{"formula": "bare Cu(111)", "case": "reaction Mo(NtBu)2(NMe2)2 → Mo(NtBu)2(NMe2)* + NMe2* (Mo(NtBu)2(NMe2)2 = bis(tert-butylimido)bis(dimethylamido)molybdenum), 1.48 nm² cell, gas at 10 Pa", "xc": "transition-state theory on r2SCAN+rVV10", "remark": "this method missed its lab check on sticking probabilities", "kB T² d ln k/dT for the reaction from the adsorbed state at 250 °C [eV]": 0.80, "log10 of the prefactor of the reaction from the adsorbed state in s⁻¹ at 250 °C": 13.8, "log10 of the forward rate constant from the adsorbed state (s⁻¹) at 250 °C": 6.0, "common logarithm of the rate coefficient for the reverse process (per second) at 250 °C": 0.6, "log10 of the one-way (forward) rate per site in s⁻¹ at 250 °C, with no reverse reaction": 4.1}
{"formula": "pristine (100) surface of TiN", "case": "reaction [C4H9S]* + Ru(tmm)(CO)3 → [C4H9S]Ru(tmm)(CO)2* + CO (Ru(tmm)(CO)3 = tricarbonyl(trimethylenemethane)ruthenium) at a full inhibitor layer of butanethiol (bound by BuSH → C4H9S* + ½ H2; 5.6 per nm²), at a gas pressure of 10 Pa, in a 1.78 nm² simulation cell", "xc": "transition-state theory on r2SCAN+rVV10", "remark": "not checked against measurements; from a constrained structure, not a true saddle; its electronic state is in doubt; the reference layer relaxed to a lower form; with estimated vibrations", "kB T² d ln k/dT for the reaction from the adsorbed state at 250 °C [eV]": 4.99, "log10 of the prefactor of the reaction from the adsorbed state in s⁻¹ at 250 °C": 11.3, "log10 of the forward rate constant from the adsorbed state (s⁻¹) at 250 °C": -36.8}
{"formula": "amorphous Si3N4 with 4.3 NH2 and 4.3 NH per nm²", "case": "reaction N-H* + MoO2Cl2 → N-MoO2Cl* + HCl at a full inhibitor layer of 1,2,4-triazole (bound by triazole + NH2* → C2H2N3* + NH3; 3.4 per nm²), less one molecule per cell,, 1.16 nm² cell, gas at 10 Pa", "xc": "transition-state theory on ωB97M-V//r2SCAN+rVV10", "remark": "not checked against measurements; its edge-sharing tetrahedra may be unusually reactive; one patch of a glass that a learned potential made; the slab has a lower form; with estimated vibrations", "kB T² d ln k/dT for the reaction from the adsorbed state at 400 °C [eV]": 2.02, "log10 of the forward rate constant from the adsorbed state (s⁻¹) at 400 °C": -1.9, "common logarithm of the rate coefficient for the reverse process (per second) at 400 °C": 11.0, "log10 of the reaction probability per surface collision at 400 °C": -8.2}
{"formula": "amorphous SiO2 with 4.1 OH per nm²", "case": "reaction O-H* + Al(iBu)3 → O-Al(iBu)2* + isobutane (Al(iBu)3 = triisobutylaluminium), 1.45 nm² cell, gas at 10 Pa", "xc": "transition-state theory on rev-vdW-DF2//r2SCAN+rVV10", "remark": "this method missed its lab check on sticking probabilities; one patch of a glass that a learned potential made; the adsorbed and transition states count from slightly different forms of the surface; the reference surface relaxed to a lower form; the slab has a lower form", "kB T² d ln k/dT for the reaction from the adsorbed state at 250 °C [eV]": 0.27, "log10 of the forward rate constant from the adsorbed state (s⁻¹) at 250 °C": 9.1}
{"formula": "bare Ru(0001)", "case": "reaction HfCp(NMe2)3 → C11H22HfN3* + H* (by C-H scission; HfCp(NMe2)3 = (cyclopentadienyl)tris(dimethylamido)hafnium) at a full inhibitor layer of butanal (bound by butanal → C4H7O* + ½ H2; 3.8 per nm²), 1.57 nm² cell, gas at 10 Pa", "xc": "transition-state theory on optB88-vdW//r2SCAN+rVV10", "remark": "not checked against measurements; an unconfirmed saddle; with estimated vibrations", "kB T² d ln k/dT for the reaction from the adsorbed state at 250 °C [eV]": 0.94, "log10 of the forward rate constant from the adsorbed state (s⁻¹) at 250 °C": -0.7, "log10 of the reaction probability per surface collision at 250 °C": -11.6}
{"formula": "amorphous Al2O3 film surface with an areal OH density of 7.2/nm²", "case": "reaction [C6H5N]H* + Hf(NMe2)4 → [C6H5N]Hf(NMe2)3* + HNMe2 (Hf(NMe2)4 = tetrakis(dimethylamido)hafnium) at a full inhibitor layer of aniline (bound by aniline + OH* → C6H6N* + H2O; 4.5 per nm²), less one molecule per cell,, at a gas pressure of 10 Pa, in a 1.11 nm² simulation cell", "xc": "transition-state theory on r2SCAN+rVV10", "remark": "not checked against measurements; one patch of a glass that a learned potential made; the slab has a lower form; with estimated vibrations", "kB T² d ln k/dT for the reaction from the adsorbed state at 250 °C [eV]": 1.79, "log10 of the prefactor of the reaction from the adsorbed state in s⁻¹ at 250 °C": 8.9, "log10 of the forward rate constant from the adsorbed state (s⁻¹) at 250 °C": -8.3, "common logarithm of the rate coefficient for the reverse process (per second) at 250 °C": 8.5, "log10 of the reaction probability per surface collision at 250 °C": -21.2}
{"formula": "bare molybdenum(110)", "case": "reaction MoO2(acac)2 → C10H13MoO6* + H* (by C-H scission; MoO2(acac)2 = bis(acetylacetonato)dioxomolybdenum) at a full inhibitor layer of (dimethylamino)trimethylsilane (bound by SiMe3(NMe2) → SiC5H14N* + ½ H2; 2.0 per nm²), at a gas pressure of 10 Pa, in a 1.54 nm² simulation cell", "xc": "transition-state theory on r2SCAN+rVV10", "remark": "not checked against measurements; a higher saddle may lie on the way; an unconfirmed saddle; the inhibitors move aside, over an unknown barrier; with estimated vibrations", "kB T² d ln k/dT for the reaction from the adsorbed state at 250 °C [eV]": 0.46, "log10 of the prefactor of the reaction from the adsorbed state in s⁻¹ at 250 °C": 13.1, "log10 of the forward rate constant from the adsorbed state (s⁻¹) at 250 °C": 8.7, "common logarithm of the rate coefficient for the reverse process (per second) at 250 °C": -8.0, "log10 of the reaction probability per surface collision at 250 °C": 0.0}
{"formula": "hydroxylated m-ZrO2(-111) with 4.5 × 10¹⁴ bridging OH/cm²", "case": "reaction O-H* + Ru(EtCp)2 → O-Ru(EtCp)* + EtCpH (Ru(EtCp)2 = bis(ethylcyclopentadienyl)ruthenium) at a full inhibitor layer of acetylacetone (enol) (bound by Hacac + OH* → C5H7O2* + H2O; 3.0 per nm²), at a gas pressure of 10 Pa, in a 1.33 nm² simulation cell", "xc": "transition-state theory on optB88-vdW//r2SCAN+rVV10", "remark": "not checked against measurements; from a constrained structure, not a true saddle; with estimated vibrations", "kB T² d ln k/dT for the reaction from the adsorbed state at 250 °C [eV]": 5.36, "log10 of the forward rate constant from the adsorbed state (s⁻¹) at 250 °C": -39.1, "log10 of the reaction probability per surface collision at 250 °C": -50.0}
{"formula": "bare tungsten(110)", "case": "reaction HfCp(NMe2)3 → C11H22HfN3* + H* (by C-H scission; HfCp(NMe2)3 = (cyclopentadienyl)tris(dimethylamido)hafnium) at a full inhibitor layer of 2,2,6,6-tetramethyl-3,5-heptanedione (enol) (bound by Hthd → C11H19O2* + ½ H2; 1.3 per nm²), less one molecule per cell,, at a gas pressure of 10 Pa, in a 1.48 nm² simulation cell", "xc": "transition-state theory on optB88-vdW//r2SCAN+rVV10", "remark": "not checked against measurements; with estimated vibrations", "kB T² d ln k/dT for the reaction from the adsorbed state at 250 °C [eV]": 0.46, "log10 of the forward rate constant from the adsorbed state (s⁻¹) at 250 °C": 8.7, "common logarithm of the rate coefficient for the reverse process (per second) at 250 °C": 2.0, "log10 of the reaction probability per surface collision at 250 °C": 0.0}
{"formula": "amorphous HfO2 film surface with an areal OH density of 6.7/nm²", "case": "reaction O-H* + Hf(NMe2)4 → O-Hf(NMe2)3* + HNMe2 (Hf(NMe2)4 = tetrakis(dimethylamido)hafnium) at a full inhibitor layer of hexafluoroacetylacetone (enol) (bound by Hhfac + OH* → C5HO2F6* + H2O; 2.5 per nm²), at a gas pressure of 10 Pa, in a 1.19 nm² simulation cell", "xc": "transition-state theory on rev-vdW-DF2//r2SCAN+rVV10", "remark": "not checked against measurements; a surface atom is drawn up, over an unknown barrier; an unconfirmed saddle; one patch of a glass that a learned potential made; with estimated vibrations", "kB T² d ln k/dT for the reaction from the adsorbed state at 250 °C [eV]": 2.29, "log10 of the forward rate constant from the adsorbed state (s⁻¹) at 250 °C": -12.2, "common logarithm of the rate coefficient for the reverse process (per second) at 250 °C": 9.8, "log10 of the reaction probability per surface collision at 250 °C": -27.1}
{"formula": "amorphous MoO3 with an OH density of 4.1 nm⁻², as a model of native Mo oxide", "case": "reaction O-H* + Hf(NMe2)4 → O-Hf(NMe2)3* + HNMe2 (Hf(NMe2)4 = tetrakis(dimethylamido)hafnium) at a full inhibitor layer of aniline (bound by aniline + OH* → C6H6N* + H2O; 2.7 per nm²), less one molecule per cell,, at a gas pressure of 10 Pa, in a 1.46 nm² simulation cell", "xc": "transition-state theory on r2SCAN+rVV10", "remark": "not checked against measurements; from a constrained structure, not a true saddle; one patch of a glass that a learned potential made; the true top may be higher; with estimated vibrations", "kB T² d ln k/dT for the reaction from the adsorbed state at 250 °C [eV]": 0.47, "log10 of the prefactor of the reaction from the adsorbed state in s⁻¹ at 250 °C": 13.1, "log10 of the forward rate constant from the adsorbed state (s⁻¹) at 250 °C": 8.5, "common logarithm of the rate coefficient for the reverse process (per second) at 250 °C": -0.2, "log10 of the reaction probability per surface collision at 250 °C": 0.0}